Calculated properties

crystal; symmetry; system; theory; remark; lattice thermal conductivity at 300 K (perpendicular to c) [W/(m K)]; lattice thermal conductivity at 300 K (along c) [W/(m K)]
4H-carborundum; P6_3mc, no. 186; Na dopant on a Si site (Na_Si), 1×10²⁰ cm⁻³ neutral defects on silicon k sites in 4H, 3 unpaired spins each; r²SCAN + T-matrix and Boltzmann transport; "this method missed its lab check; leaves out scattering by the defect's spin or reorientation; the change in the bonds probably reaches beyond the atoms calculated"; 186; 162